We ran HSE06-D3(BJ) on r²SCAN+rVV10 geometries on one NH3 molecule on free-standing monolayer h-BN with a triangular nine-atom hole (six B and three N) whose 9 rim atoms each carry one H (at the transition state for passing through) and found that its calculated zone-center energy gap in a periodic sheet of 96 atoms is 5.22 eV.